Task: estimate the PET-OMAD-S+D3(BJ) (machine-learned potential) result for ordered WS1.5Se0.5 in R3m (R3m order with 15% unlike pairs).
Answer: energy relative to the R3m order with 20% unlike pairs 2.199 meV/atom

Q: What does PBEsol give for Mg2HgZnS4 in R3m (R3m order with 40% unlike pairs)?
A: The energy relative to the R3m order with 20% unlike pairs is 1.858 meV/atom.

Q: What does optPBE-vdW give for the magnesium cadmium tin selenide MgCd2Sn2Se5 in R3m (R3m order with 30% unlike pairs) (remark: doubtful: it includes the strain energy of another functional's geometry)?
A: The energy relative to the R3m order with 20% unlike pairs is 1.111 meV/atom.

Q: What does MACE-MPA-0 (machine-learned potential) give for Al5 As2 N2 P1 in R3m (R3m order with 30% unlike pairs)?
A: The energy relative to the R3m order with 20% unlike pairs is -7.085 meV/atom.